DFT results

With optB88-vdW, we obtain for a Zn substitutional on In (site 3 of 7) in In7N3P3As (Cm) (1 in 14) a near-Fermi-level density of states (DOS, window half-width ≈ 0.4 eV) of 0.128 states/eV per atom.
Calculations on La4GaSb (C2/c) with DFT (PBEsol) yield a near-Fermi-level density of states (DOS, window half-width ≈ 0.4 eV) of 1.081 states/eV per atom.
Calculations on L12 TiPd3 (Pm-3m) with optB88-vdW yield a near-Fermi-level density of states (DOS, window half-width ≈ 0.4 eV) of 0.924 states/eV per atom.
With DFT (PBEsol), we obtain for a Ta substitutional on Nb in Hf2NbSb (P4/mmm) (12.5% Ta) a near-Fermi-level density of states (DOS, window half-width ≈ 0.4 eV) of 0.662 states/eV per atom.
Calculations on a Fe substitutional on Co (next to 9 Co and 3 Ru) in Ru2Co5Ni3 (P3m1) (6.67% Fe) with DFT (PBEsol) yield a near-Fermi-level density of states (DOS, window half-width ≈ 0.4 eV) of 1.222 states/eV per atom, a spin polarization near the Fermi level of -28.81 %, a net spin magnetization integrated over the cell of 26.74 μ_B and a largest atomic spin magnetic moment of 1.918 μ_B.
With r2SCAN meta-GGA, we obtain for TaWS2Se2 (R3m) a near-Fermi-level density of states (DOS, window half-width ≈ 0.4 eV) of 0.349 states/eV per atom.
Calculations on MgYAl4 (P-3m1) with r²SCAN+rVV10+SOC yield a near-Fermi-level density of states (DOS, window half-width ≈ 0.4 eV) of 0.426 states/eV per atom.
With HSE06 hybrid DFT, we obtain for a neutral Cu antisite on the Au site (next to 1 Cu, 1 Ni and 6 Sn) in Ni2Au3CuSn6 (P-3m1) (36-atom cell) a near-Fermi-level density of states (DOS, window half-width ≈ 0.4 eV) of 0.325 states/eV per atom.
Calculations on a Sn substitutional on In (site 2 of 3) in Ni6AuIn4Bi (P-6m2) (1 in 12) with DFT (PBEsol) yield a near-Fermi-level density of states (DOS, window half-width ≈ 0.4 eV) of 0.555 states/eV per atom.
With HSE06 hybrid DFT, we obtain for O substituting for C in Ti2C (I41/amd) (1 in 8) a near-Fermi-level density of states (DOS, window half-width ≈ 0.4 eV) of 0.373 states/eV per atom.
With r²SCAN+rVV10, we obtain for a Hg substitutional on Al (6-fold site) in Nb6Al7 (R-3m) (1 in 28) a near-Fermi-level density of states (DOS, window half-width ≈ 0.4 eV) of 0.547 states/eV per atom.
Calculations on Ca2In8Sn (Cmmm) with r2SCAN meta-GGA yield a near-Fermi-level density of states (DOS, window half-width ≈ 0.4 eV) of 0.460 states/eV per atom.
With r²SCAN+SOC, we obtain for a Li substitutional on Al in tetragonal Pt3Al (P4/mbm) (1 in 8) a near-Fermi-level density of states (DOS, window half-width ≈ 0.4 eV) of 0.558 states/eV per atom.
Calculations on a Lu substitutional on Pd (site 1 of 2) in D022 Pd3In (16.7% Lu) with DFT-LDA yield a near-Fermi-level density of states (DOS, window half-width ≈ 0.4 eV) of 0.407 states/eV per atom.
With HSE06 hybrid DFT, we obtain for Mg3Rh3Ge (R-3m) a near-Fermi-level density of states (DOS, window half-width ≈ 0.4 eV) of 0.149 states/eV per atom.
Calculations on Ti3Ge (Cmcm) with r2SCAN meta-GGA yield a near-Fermi-level density of states (DOS, window half-width ≈ 0.4 eV) of 0.948 states/eV per atom.